- PrCo₂Ga (space group No. 10): r2SCAN meta-GGA calculated density 7.67 g/cm^3
- Ca₃GaAlSi₂ (space group No. 44): r2SCAN meta-GGA elastic tensor component C11 143 GPa, elastic tensor component C12 19.5 GPa, elastic tensor component C13 27.7 GPa, elastic tensor component C22 88.4 GPa, elastic tensor component C23 24.8 GPa, elastic tensor component C33 122 GPa
- LaRh₅Ge₂ (space group No. 71): r2SCAN meta-GGA 450 nm reflectance 57 %, 550 nm reflectance 57 %, 633 nm reflectance 59 %, 650 nm reflectance 59 %
- Na2LiCdF6 (space group P21/c): r2SCAN meta-GGA avg. Bader vol. (Na) 8.2 Å^3, avg. Bader vol. (Li) 3.0 Å^3, avg. Bader vol. (Cd) 12.7 Å^3, avg. Bader vol. (F) 14.9 Å^3
- β-V2N (space group P-31m): r2SCAN meta-GGA volume-normalised absorption cross-section of a small spherical particle in water over 400–700 nm 11 μm²/μm³, volume-normalised absorption cross-section of a small spherical particle in water over 700–1350 nm 3.8 μm²/μm³
- Ag₃SbTe₃ (space group No. 161): r2SCAN+rVV10 calculated density 6.90 g/cm^3
- RbAlH₂ (space group No. 62): r2SCAN meta-GGA number of electrons in occupied 4p states per Rb atom 6.0, occupied Rb 4p band center relative to the valence band maximum -12.42 eV, number of electrons in occupied 3p states per Al atom 2.3, occupied Al 3p band center relative to the valence band maximum -2.63 eV, number of electrons in occupied 1s states per H atom 1.2, occupied H 1s band center relative to the valence band maximum -4.30 eV
- SmFe₂Ge₂ (space group No. 139): r2SCAN meta-GGA interband ε2 at 3 eV 10, interband ε2 at 5 eV 10